AgIn3P2Te2 [P-4m2]
functional: r2SCAN
density: 5.39 g/cm³
energy above competing phases: 26 meV/atom
cohesive energy: 3.02 eV/atom

YRhSb [Pnma], no spin
functional: r2SCAN
density: 8.19 g/cm³
cohesive energy: 5.15 eV/atom
states at Fermi level: 0.452 per eV per atom

rhombohedral TeSe2 [R-3m, No. 166]
functional: r²SCAN+rVV10
density: 5.63 g/cm³
energy above competing phases: 17 meV/atom
cohesive energy: 2.62 eV/atom

monoclinic Ti16C5N3 [Cm, No. 8]
functional: r2SCAN
density: 4.67 g/cm³
energy above competing phases: 34 meV/atom
cohesive energy: 6.29 eV/atom
states at Fermi level: 0.63 per eV per atom

rhombohedral NaYSe2 [R-3m, No. 166]
functional: r²SCAN+rVV10
density: 4.45 g/cm³
energy above competing phases: -155 meV/atom
cohesive energy: 4.71 eV/atom

cubic Cr3Al [Pm-3n, No. 223]
functional: r2SCAN
density: 5.23 g/cm³
cohesive energy: 3.51 eV/atom
states at Fermi level: 0.37 per eV per atom

rhombohedral Hf2Ti2N3 [R-3m, No. 166]
functional: r2SCAN
density: 9.75 g/cm³
energy above competing phases: 53 meV/atom
cohesive energy: 6.90 eV/atom
states at Fermi level: 0.34 per eV per atom

tetragonal Zr2As3Se [P-4m2, No. 115], NM calculation
functional: r2SCAN
density: 6.83 g/cm³
cohesive energy: 4.66 eV/atom
states at Fermi level: 0.272 per eV per atom

triclinic Zr48Si15As [P1, No. 1]
functional: r2SCAN
density: 6.12 g/cm³
energy above competing phases: 21 meV/atom
cohesive energy: 6.02 eV/atom
states at Fermi level: 1.00 per eV per atom

monoclinic Y2RhZn [P21/m, No. 11]
functional: r2SCAN
density: 6.45 g/cm³
energy above competing phases: 8 meV/atom
cohesive energy: 4.43 eV/atom
states at Fermi level: 0.70 per eV per atom

BeHf6N4 [Cmcm]
functional: r2SCAN
density: 12.98 g/cm³
energy above competing phases: 18 meV/atom
cohesive energy: 7.02 eV/atom
states at Fermi level: 0.39 per eV per atom

Ba3In2Sn3 [Cmcm]
functional: PBEsol
density: 6.06 g/cm³
energy above competing phases: 15 meV/atom
states at Fermi level: 0.27 per eV per atom